Simulation summary

| Compound | Space group | System | Functional | Ionisation energy [eV] |
|---|---|---|---|---|
| (010) CdZn$_{2}$O$_{3}$ surface | Cc, No. 9 | - | r2SCAN | 5.69 |
| N-melilite (Y$_{2}$Si$_{3}$O$_{3}$N$_{4}$) | - | (101) surface | r2SCAN | 4.74 |